Simulation summary

According to r²SCAN+U, VSiF6 (R-3) has a bulk modulus B_0 of 34 GPa.
At the DFT (r2SCAN) level, SrCoSn3 (I4mm) shows a bulk modulus B_0 of 68 GPa.
According to DFT (r2SCAN), LuAgSn (P-62m) has a bulk modulus B_0 of 84 GPa.
According to DFT (r2SCAN), La₃AsO₃ (R-3) has a bulk modulus B_0 of 83 GPa.
According to r²SCAN+U, Ag₂Mn₃O₈ (C2/m) has a bulk modulus B_0 of 136 GPa.
At the DFT (r2SCAN) level, MgPd₆Al (P4/mmm) shows a bulk modulus B_0 of 161 GPa.
According to DFT (r2SCAN), Y₂AgC (R-3m) has a bulk modulus B_0 of 74 GPa.
At the DFT (r2SCAN) level, Ba2BiZnO5 (Cmc21) shows a bulk modulus B_0 of 63 GPa.
At the DFT (r2SCAN) level, La₆BO₆N₃ (Cmcm) shows a bulk modulus B_0 of 136 GPa.
According to DFT (r2SCAN), YCuIn3 (I4mm) has a bulk modulus B_0 of 74 GPa.
At the r²SCAN+rVV10 level, Sr₄SeS₃ (P4/mmm) shows a bulk modulus B_0 of 52 GPa.
According to DFT (r2SCAN), VPt₂Zn (P4/mmm) has a bulk modulus B_0 of 205 GPa.
At the DFT (r2SCAN) level, Pd₂Au (I4/mmm) shows a bulk modulus B_0 of 175 GPa.
According to DFT (r2SCAN), Ba₄Pd₃Pt (Pmm2) has a bulk modulus B_0 of 36 GPa.
According to DFT (r2SCAN), ZnTa₂N₄ (Fd-3m) has a bulk modulus B_0 of 223 GPa.
At the DFT (r2SCAN) level, MgRhPdZn (F-43m) shows a bulk modulus B_0 of 147 GPa.
At the r²SCAN+rVV10 level, CsHoCoSe₃ (Cmcm) shows a bulk modulus B_0 of 30 GPa.
At the DFT (r2SCAN) level, ZrPd3Zn2 (P-3m1) shows a bulk modulus B_0 of 153 GPa.
At the r²SCAN+U level, CuMn₃(PO₄)₄ (Pm) shows a bulk modulus B_0 of 64 GPa.
According to r²SCAN+U, Ba₃Ti₄O₉ (C2) has a bulk modulus B_0 of 132 GPa.
According to DFT (r2SCAN), BiScIn2O6 (R3) has a bulk modulus B_0 of 157 GPa.
According to r²SCAN+rVV10, C10H6CdN10O6 (C2/c) has a bulk modulus B_0 of 20 GPa.
At the r²SCAN+U level, Mn(VO)₂(PO₄)₂ (P2₁/c) shows a bulk modulus B_0 of 97 GPa.
At the DFT (r2SCAN) level, Ag₅Au₄Sb (P-1) shows a bulk modulus B_0 of 112 GPa.
According to DFT (r2SCAN), Ga₅Al₂ (C2/c) has a bulk modulus B_0 of 63 GPa.
At the r²SCAN+rVV10 level, Sr₂PdSb₂ (C2/m) shows a bulk modulus B_0 of 49 GPa.
At the r²SCAN+rVV10 level, KSbI4 (C2/m) shows a bulk modulus B_0 of 12 GPa.
According to DFT (r2SCAN), YMg4Au2 (P42/mnm) has a bulk modulus B_0 of 58 GPa.
According to DFT (r2SCAN), La₂Cu₆P₅ (I4/mmm) has a bulk modulus B_0 of 106 GPa.
According to DFT (r2SCAN), LiAuSn (P63/mmc) has a bulk modulus B_0 of 70 GPa.
At the DFT (r2SCAN) level, MnCu₇ (Fm-3m) shows a bulk modulus B_0 of 149 GPa.
At the DFT (r2SCAN) level, Nb₅Si₄ (P4₁2₁2) shows a bulk modulus B_0 of 195 GPa.